First-principles data

| compound | symmetry | system | theory | remark | Arrhenius activation energy at 300 °C of the net-transport (not tracer) diffusivity of Al [eV] | log10 of the net-transport (not tracer) diffusivity of Al in cm²/s at 100 °C | log10 of the net-transport (not tracer) diffusivity of Al in cm²/s at 300 °C | log10 of the net-transport (not tracer) diffusivity of Al in cm²/s at 400 °C | prefactor of the net-transport (not tracer) diffusivity of Al [cm²/s] |
|---|---|---|---|---|---|---|---|---|---|
| Ir-Al compound IrAl | Pm3̄m, #221 | 0.2 at% Al above stoichiometry | PBEsol + transition-state theory with r²SCAN vibrations | the same calculation in r2SCAN missed its lab check on diffusion in compounds; pairs of vacancies form at almost no cost in this crystal; a lower path may exist | 2.66 | -38.6 | -26.1 | -22.6 | 0.002 |